Calculated properties

| Crystal | Space group | System | Theory | Remark | Result |
|---|---|---|---|---|---|
| diamond cubic Si | - | copper interstitial, charge +1, no free-carrier scattering | r²SCAN + T-matrix and Boltzmann transport | this method missed its lab check on dopants that give free carriers; rough, as an atom is too loosely held to be harmonic | lattice thermal conductivity at 300 K (1e17 defects/cm³) 163 W/(m K); lattice thermal conductivity at 300 K (1e18 defects/cm³) 157 W/(m K); lattice thermal conductivity at 300 K (1e19 defects/cm³) 138 W/(m K); lattice thermal conductivity at 300 K (1e20 defects/cm³) 81.9 W/(m K); lattice thermal conductivity at 300 K (1e21 defects/cm³) 29.1 W/(m K) |
| ZrCp(NMe2)3 adsorbed on hydroxylated α-Al2O3(0001), with 15.3 bridging OH per nm² | - | coverage 0.73 per nm², intact | r²SCAN+rVV10 | - | net Bader charge on the adsorbate 0.03 e; vacuum level shift on adsorption 0.23 eV |
| cubic InAs | F-43m, No. 216 | tin at the arsenic position, charge -1, no free-carrier scattering, 1e20 defects/cm³, 300 K, relaxation-time approximation | PBEsol (partly with r²SCAN force constants) + T-matrix and Boltzmann transport | the same calculation in r2SCAN missed its lab check on dopants that give free carriers; the defect's scattering is probably a little low; the host's gap nearly or wholly closes in this functional | phonon frequency (below which 50% of the heat is carried) 0.92 THz; phonon mean free path (below which 50% of the heat is carried) 320 nm |
| melt-quenched amorphous InGaZnO4 (quench rate 3 K/ps) | - | O atom (bonded to 4 In; to 4 In and 1 Zn without the defect; 2.88 Å from the defect) at interstitial H (charge +1; as a hydroxyl; nearest metals Zn at 2.6 Å, Ga at 2.6 Å, Zn at 2.7 Å, In at 2.8 Å and In at 3.2 Å) | HSE06 on r²SCAN geometries | such values missed their lab check; a learned potential made the glass; includes a lasting rearrangement of the glass; the sign means little, as η is near 1 | quadrupole coupling C_Q of ¹⁷O -1.73 MHz |
| V_O in amorphous In-Ga-Zn-O (In:Ga:Zn = 4:2:3 at. ratio) | - | Fermi level at the conduction band minimum, against ½O2 | DD-PBE0 | a learned potential made the glass; not checked against measurements | standard deviation over sites of the formation energy (charge +2) 0.74 eV |
| t-ZrO2 (100) slab in vacuum (P42/nmc, 8 cation layers) | - | indexed on a 3.6 × 3.6 × 5.2 Å cell, with 3 H2O taken up on each face per 37 Å² cell | r²SCAN+rVV10 | the same calculation in HSE06 missed its lab check; some molecules are loosely bound and turn easily; sensitive to the arrangement of H; the k-mesh can miss a band edge | ionisation energy (from the bulk band edge, mean of both faces) 6.59 eV |
| gaseous AlH2(NHMe)⁻ | - | doublet, anion of: dihydrido(methylamido)aluminium | ωB97X-D3(BJ) | the ion is at best metastable | zero-point energy 1.773 eV |
| F_O in amorphous In-Ga-Zn-O (In:Ga:Zn = 2:1:1) | - | charge +1, as a fluoride ion, with F bonded to In at 2.22 Å, In at 2.30 Å, In at 2.39 Å, Zn at 2.46 Å | r²SCAN | a learned potential made the glass | highest harmonic wavenumber of the defect's atoms, with the host held 321 cm-1; Bader charge of that F -0.81 e |
| amorphous SiO2 with 4.1 OH per nm² | - | reaction O-H* + CoCp(CO)2 → O-Co(CO)2* + CpH (CoCp(CO)2 = dicarbonyl(cyclopentadienyl)cobalt), 1.45 nm² cell | rev-vdW-DF2//r²SCAN+rVV10 | not checked against measurements; one patch of a glass that a learned potential made; other bonds change too; the slab has a lower form | reaction energy (from the separated reactants to the adsorbed products) 0.57 eV; reaction energy (from the separated reactants to the separated products) 1.07 eV; desorption energy of the gaseous product 0.49 eV |
| amorphous In-Ga-Zn oxide (In:Ga:Zn = 2:2:1) | - | Zn atom (bonded to 4 O; 3.14 Å from the defect) at interstitial H (charge -1; as a hydroxyl; nearest metals In at 2.6 Å, In at 2.6 Å, In at 2.8 Å, Zn at 3.1 Å and In at 3.2 Å) | r²SCAN | such values missed their lab check; a learned potential made the glass; metals trap two of the electrons, and in HSE06 such forms are almost never as stable as charge +1; includes a lasting rearrangement of the glass | quadrupole coupling C_Q of ⁶⁷Zn -29.3 MHz; field-gradient asymmetry η 0.58 |
| fourth transition state in the aqueous cleavage of the Si-O bond of SiF2-O in the ring SiF2O(SiH2O)3 (a cluster model of SiO2) by HF | - | 3 further explicit waters, etchant at 1 mol/L, associative path; at this point: Si-O breaks | ωB97M-V/SMD//B3LYP-D4 | - | Si-O Wiberg bond order (bond to the leaving group) 0.04; intrinsic atomic orbital charge on the central Si 2.02 e; intrinsic atomic orbital charge on the leaving O -0.91 e |
| gas-phase dissociation TeH(SMe) → Te(SMe) + H | - | - | CCSD(T)//ωB97X-D3(BJ) | not checked against measurements | bond dissociation energy at 0 K 2.55 eV |